First-principles data

Task: estimate the r2SCAN result for monoclinic Ca$_2$Ir$_2$In$_3$Ge (No. 8).
Answer: nearest-neighbour Ir–Ge distance 2.54 Å, nearest-neighbour Ir–In distance 2.70 Å and nearest-neighbour Ca–Ir distance 2.90 Å

Q: What does r²SCAN+rVV10 give for monoclinic C$_3$H$_9$Br$_2$N (No. 14)?
A: The CBM effective mass is 3.20 m_e.